Calculated properties

Compound; Space group; Case; Functional; Remark; Result
rhombohedral BaSb2Al2O7; R32, rhombohedral; -; PET-OMat-S (machine-learned potential); -; V/N 17.9 Å3/atom
rhombohedral GaAuBi2; R3m, rhombohedral; under 6 GPa; HSE06 hybrid DFT; -; calculated band gap 0.00 eV
TiNiCu; I4mm; -; WC; -; calculated band gap 0.00 eV
LuRhF6; R-3; -; SevenNet-0 (machine-learned potential); -; incompressibility 24 GPa
orthorhombic Zr2Pd; Fmmm, orthorhombic; -; DFT-LDA; -; mean density of states in a window of roughly ±0.4 eV centred on E_F 0.742 states/eV per atom
tetragonal SiP; I4mm, tetragonal; -; DFT-LDA; -; "mean density of states in a window of roughly ±0.2 eV centred on E_F 0.190 states/eV per atom; average Fermi velocity 14.83 10⁵ m/s; Drude plasma energy ħω_p averaged over directions 8.341 eV; ħω_p,ab 9.916 eV; Drude ħω_p (c-axis component) 3.476 eV; mean ρ_0 × λ over crystal directions 10.32 10⁻¹⁶ Ω m²"
Li2ZnSiTe4; I-42m; -; LAK; doubtful; direction-averaged hole mass m_h (harmonic mean) 0.881 m0
trigonal Li6OTe2; P-3m1, trigonal; -; r2SCAN+D3(BJ)-ATM; without LO-TO splitting; ω_max(Γ) 533 cm-1
Ga2AlIn2Sb5; R3m; -; r2SCAN meta-GGA; -; "lattice parameter a 4.461 Å; c lattice constant 54.78 Å; calculated density 5.302 g/cm3; avg. NN distance r_NN 2.704 Å"
tetragonal TiVCu2Ge4; P4mm, tetragonal; -; PET-OMAD-S (machine-learned potential); -; V/N 14.1 Å3/atom
triclinic Nb2O2I3Br; P1, triclinic; -; rVV10; -; incompressibility 34 GPa
orthorhombic SrLaAuSTe2; Cmcm, orthorhombic; biaxially strained by -0.8% in the (001) plane; r2SCAN meta-GGA; -; "strain-induced change in total energy 1.075 meV atom⁻¹; mean biaxial stress (tension positive) -0.750 GPa"
cubic MgTiNiCu; F-43m, cubic; -; MACE-MPA-0 (machine-learned potential); -; V/N 14.3 Å3/atom
orthorhombic Ba2Rh4Ga2AsP; Amm2, orthorhombic; -; r2SCAN+D3(BJ)-ATM+SOC; -; "mean density of states in a window of roughly ±0.4 eV centred on E_F 0.294 states/eV per atom; ΔE_mix vs. I4mm BaRh2GaAs and I4mm BaRh2GaP 1.573 meV atom⁻¹"
orthorhombic Zn2ScNO2; Cmc2_1, orthorhombic; -; MACE-MPA-0 (machine-learned potential); -; enthalpy of formation -1.67 eV/atom
rhombohedral LiIrSe2; R-3m, rhombohedral; -; HSE06 hybrid DFT; -; frequency of the lowest Γ-point optical mode (negative values denote imaginary frequencies) 50.32 cm-1
monoclinic Pb3SiCl2; C2/m, monoclinic; -; r2SCAN meta-GGA; -; "calculated density 6.582 g/cm3; avg. NN distance r_NN 2.894 Å; mean Pb–neighbor distance (6 nearest neighbors) 3.133 Å"
monoclinic Na2AcYTe3S; Pm, monoclinic; -; DFT (PBEsol); -; enthalpy of formation -1.42 eV/atom
cubic Sr2ScNbO6; Fm-3m, cubic; -; HSE06+BSE; -; "binding energy E_bind of the lowest momentum-direct exciton 0.524 eV; refractive index at 589 nm including excitonic effects 2.280"
Pt5Cu; Amm2; -; PET-OMat-S (machine-learned potential); -; highest zone-center phonon frequency of the computed cell 181.9 cm-1
hexagonal ZrTiSi; P-62m, hexagonal; -; r2SCAN meta-GGA; -; "lattice parameter a 7.026 Å; c lattice constant 3.704 Å; calculated density 5.259 g/cm3; avg. NN distance r_NN 2.669 Å"
rhombohedral Au3TaSSe3; R3m, rhombohedral; -; HSE06 hybrid DFT; -; calculated minimum direct band gap 1.939 eV
TaCoAl5; P4/mmm; -; HSE06 hybrid DFT; -; enthalpy of formation -0.27 eV/atom
tetragonal GaAl3As2Sb2; P-4m2, tetragonal; -; DFT (PBEsol); -; "shear sound speed (polycrystalline) 2.783 km s⁻¹; θ_D from elastic constants 311.9 K"